Simulation summary

formula & symmetry & case & method & remark & defect concentration at which κ_latt(300 K) is 10% below its defect-free value [cm⁻³] & defect concentration at which κ_latt(300 K) is 50% below its defect-free value [cm⁻³] \\
\hline
gallium arsenide & - & H incorporated on the As sublattice, charge +2, H relaxed off the site, no free-carrier scattering & r²SCAN + T-matrix and Boltzmann transport & this method missed its lab check on dopants that give free carriers; the defect's scattering is probably a little low; rough, as an atom is too loosely held to be harmonic & 2.5e+18 & 3.6e+19 \\
3C-silicon carbide & - & Pd incorporated on the C sublattice, charge +2, no free-carrier scattering & PBEsol (partly with r²SCAN force constants) + T-matrix and Boltzmann transport & the same calculation in r2SCAN missed its lab check on dopants that give free carriers; the defect's scattering is probably a little low; may not be converged in the phonon mesh; from a small supercell, whose images affect the defect strongly & 4.8e+18 & 5.8e+19 \\
diamond cubic Si & Fd-3m & Ta on Si's site, charge -1, 2 unpaired electrons, no free-carrier scattering & r²SCAN + T-matrix and Boltzmann transport & this method missed its lab check on dopants that give free carriers; leaves out scattering by the defect's spin or reorientation & 1.5e+18 & 3.5e+19 \\
carbon & #227 & interstitial N atom, charge +1, no free-carrier scattering & HSE06 (partly with r²SCAN force constants) + T-matrix and Boltzmann transport & the same calculation in r2SCAN missed its lab check on dopants that give free carriers; from a small supercell, whose images affect the defect strongly & 1.2e+18 & 1.7e+19 \\
wurtzite AlN & P63mc & interstitial W, neutral, averaged over directions & PBEsol (partly with r²SCAN force constants) + T-matrix and Boltzmann transport & the same calculation in r2SCAN missed its lab check; from a small supercell, whose images affect the defect strongly & 1.7e+18 & 2.2e+19 \\
cubic boron nitride & - & interstitial Na atom, charge +1, no free-carrier scattering & r²SCAN + T-matrix and Boltzmann transport & this method missed its lab check on dopants that give free carriers; the defect's scattering is probably a little low & 3.2e+18 & 4.8e+19 \\
monoclinic gallium(III) oxide & - & O vacancy, threefold (two tetrahedral Ga neighbors) O site, charge +2, no free-carrier scattering, averaged over directions & PBEsol (partly with r²SCAN force constants) + T-matrix and Boltzmann transport & the same calculation in r2SCAN missed its lab check on dopants that give free carriers; the defect's scattering is probably a little low; a lower structure may have been missed; this charge state may not be the stable one & 2.5e+19 & 4.5e+20 \\
magnesium oxide & - & C incorporated on the Mg sublattice, charge -2, 2 unpaired electrons, C relaxed off the site, like an interstitial beside a vacancy, no free-carrier scattering & HSE06 (partly with r²SCAN force constants) + T-matrix and Boltzmann transport & the same calculation in r2SCAN missed its lab check on dopants that give free carriers; the defect's scattering is probably a little low; leaves out scattering by the defect's spin or reorientation & 1.3e+19 & 1.6e+20 \\